First-principles data

Crystal & Space group & Functional & CBM effective mass [m_e] \\
\hline
GeAt$_{2}$ & R-3m & r²SCAN+rVV10 & 0.21 \\
KCu(HSeO$_{3}$)$_{2}$Br & P2/c & DFT-r2SCAN & 19.00 \\